Computed values

When a (11-20) slab of Cu3MgFe2O8 (R-3m) (terminated by half a plane of Cu2O4, with CuMgFe2O4 beneath) is calculated with DFT-r2SCAN, the outward relaxation of surface Cu atoms relative to the slab center is -0.58 angstrom.

We ran DFT-r2SCAN on a (0001) slab of AgMgAlF6 (P-31c) (terminated by half a plane of Ag, with 3 F beneath) and found that its outward relaxation of surface Ag atoms relative to the slab center is -0.37 angstrom.

We ran DFT-r2SCAN on the (100) surface of Pd4Se (P-421c) (ending in half a plane of Se over Pd) and found that its outward relaxation of surface Se atoms relative to the slab center is -0.04 angstrom.

When a (3 1 0) slab of Ca3PI3 (I4_132) (terminated by half a plane of Ca2P2I2, with Ca beneath) is calculated with r2SCAN+rVV10, the outward relaxation of surface Ca atoms relative to the slab center is -0.04 angstrom, the outward relaxation of surface P atoms relative to the slab center is -0.13 angstrom and the outward relaxation of surface I atoms relative to the slab center is 0.14 angstrom.

When a (1 0 -1) slab of potassium heptafluoroprotactinate(V) (K2PaF7) (C2/c) (F-terminated, with K beneath) is calculated with DFT-r2SCAN, the outward relaxation of surface F atoms relative to the slab center is -0.10 angstrom.

When a (1 1 0) slab of dipotassium manganese tetrafluoride (K2MnF4) (I4/mmm) (terminated by half a plane of F, with K2MnF2 beneath) is calculated with r2SCAN+U, the outward relaxation of surface F atoms relative to the slab center is -0.37 angstrom.

When the (110) surface of FeTiTaO6 (P42nm) (ending in 3 O over Fe2Ti2Ta2O6) is calculated with r2SCAN+U, the outward relaxation of surface O atoms relative to the slab center is 0.02 angstrom.

When a (1 0 0) slab of manganese(II) metavanadate (MnV2O6) (C2/c) (O-terminated, with O, V and O beneath) is calculated with r2SCAN+U, the outward relaxation of surface O atoms relative to the slab center is 0.05 angstrom.

We ran DFT-r2SCAN on a (0 0 1) slab of La6Si7Br3 (Pmmn) (Br-terminated, with 2 Br, 2 La and Si beneath) and found that its outward relaxation of surface Br atoms relative to the slab center is -0.13 angstrom.

When the (11-20) surface of CdZnTeSe (R3m) (ending in CdZnTeSe over CdZnTeSe) is calculated with r2SCAN+rVV10, the outward relaxation of surface Cd atoms relative to the slab center is -0.54 angstrom, the outward relaxation of surface Zn atoms relative to the slab center is -0.52 angstrom, the outward relaxation of surface Te atoms relative to the slab center is 0.21 angstrom and the outward relaxation of surface Se atoms relative to the slab center is 0.19 angstrom.

We ran DFT-r2SCAN on the (101) surface of BaIrIn4 (Pmma) (ending in half a plane of In over Ba) and found that its outward relaxation of surface In atoms relative to the slab center is -0.02 angstrom.

We ran DFT-r2SCAN on a (1 1 1) slab of CaPb3 (Pm-3m) (CaPb3-terminated, with CaPb3 beneath) and found that its outward relaxation of surface Ca atoms relative to the slab center is -0.13 angstrom and its outward relaxation of surface Pb atoms relative to the slab center is -0.02 angstrom.

When a (0 0 1) slab of chromium difluoride dioxide (CrO2F2) (P2_1/c) (F-terminated, with O beneath) is calculated with r2SCAN+rVV10, the outward relaxation of surface F atoms relative to the slab center is 0.21 angstrom.

When a (1 0 0) slab of SrFe(AsO4)2 (C2/m) (O-terminated, with O and As beneath) is calculated with r2SCAN+U, the outward relaxation of surface O atoms relative to the slab center is 0.62 angstrom.

We ran DFT-r2SCAN on a (1 0 0) slab of Sc3Se (Cmcm) (Sc3Se-terminated, with Sc3Se beneath) and found that its outward relaxation of surface Se atoms relative to the slab center is 0.05 angstrom.

When a (1 1 0) slab of Ti3B2 (P4/mbm) (terminated by half a plane of Ti, with Ti beneath) is calculated with DFT-r2SCAN, the outward relaxation of surface Ti atoms relative to the slab center is -0.05 angstrom.

We ran DFT-r2SCAN on a (1 1 -1) slab of lanthanum(III) tungstate (La2W3O12) (C2/c) (terminated by half a plane of O, with O, O, WO, half a plane of O and La beneath) and found that its outward relaxation of surface O atoms relative to the slab center is 0.04 angstrom.

When a (10-11) slab of ScMgPd2Ga2 (P-3m1) (terminated by half a plane of Sc, with Ga beneath) is calculated with DFT-r2SCAN, the outward relaxation of surface Sc atoms relative to the slab center is -0.35 angstrom.

We ran DFT-r2SCAN on a (10-11) slab of Na2GeTeO6 (P-31c) (O-terminated, with Na beneath) and found that its outward relaxation of surface O atoms relative to the slab center is 0.39 angstrom.

When the (20-1) surface of HfAu4In (C2/m) (ending in half a plane of Au2In over HfAu2) is calculated with DFT-r2SCAN, the outward relaxation of surface In atoms relative to the slab center is -0.17 angstrom.

We ran DFT-r2SCAN on the (110) surface of TiTaN (Pnma) (ending in Ta over TiN) and found that its outward relaxation of surface Ta atoms relative to the slab center is -0.10 angstrom.

We ran DFT-r2SCAN on a (1 0 1) slab of BaNi2P4 (I4/mmm) (terminated by half a plane of Ba, with NiP beneath) and found that its outward relaxation of surface Ba atoms relative to the slab center is -0.26 angstrom.

We ran DFT-r2SCAN on a (21-30) slab of 8H-zinc(II) sulfide (terminated by ZnS (out of Zn3S3), with Zn2S2 (out of Zn3S3) and Zn2S2 beneath) and found that its outward relaxation of surface Zn atoms relative to the slab center is -0.52 angstrom and its outward relaxation of surface S atoms relative to the slab center is 0.09 angstrom.

We ran DFT-r2SCAN on the (10-10) surface of Ba3Mn2WO9 (P-3m1) (ending in half a plane of O over BaMnO, 2 O and BaWO) and found that its outward relaxation of surface O atoms relative to the slab center is -0.06 angstrom.

We ran DFT-r2SCAN on a (0 1 1) slab of LiB13C2 (Imma) (Li-terminated, with 2 B beneath) and found that its outward relaxation of surface Li atoms relative to the slab center is -0.19 angstrom.

We ran DFT-r2SCAN on a (0 0 1) slab of SrIr2Ge2 (I4/mmm) (terminated by half a plane of Sr, with Ge beneath) and found that its outward relaxation of surface Sr atoms relative to the slab center is -0.26 angstrom.

We ran DFT-r2SCAN on a (11-20) slab of SrAs2O6 (P-31m) (terminated by 2 O, with O beneath) and found that its outward relaxation of surface O atoms relative to the slab center is 0.08 angstrom.

When the (001) surface of Ba3GaO (Pnma) (ending in 2 Ba over Ba) is calculated with r2SCAN+rVV10, the outward relaxation of surface Ba atoms relative to the slab center is -0.34 angstrom.

We ran r2SCAN+rVV10 on the (010) surface of MgCdTe2 (Pmc21) (ending in MgTe over CdTe) and found that its outward relaxation of surface Mg atoms relative to the slab center is -0.66 angstrom and its outward relaxation of surface Te atoms relative to the slab center is 0.24 angstrom.

We ran DFT-r2SCAN on a (1 1 0) slab of NiGaCr4S8 (F-43m) (terminated by S (out of CrS2), with CrS (out of CrS2), NiGaCr2S4 and CrS2 beneath) and found that its outward relaxation of surface S atoms relative to the slab center is 0.00 angstrom.

We ran r2SCAN+rVV10 on a (0 0 1) slab of C2H3ClCuN (Pnma) (CuH-terminated, with N beneath) and found that its outward relaxation of surface H atoms relative to the slab center is 0.12 angstrom and its outward relaxation of surface Cu atoms relative to the slab center is -0.39 angstrom.

When a (1 0 0) slab of SrPtAuSn2 (P4/nmm) (SrPtAuSn2-terminated, with SrPtAuSn2 beneath) is calculated with DFT-r2SCAN, the outward relaxation of surface Sr atoms relative to the slab center is -0.22 angstrom, the outward relaxation of surface Pt atoms relative to the slab center is -0.22 angstrom and the outward relaxation of surface Au atoms relative to the slab center is -0.18 angstrom.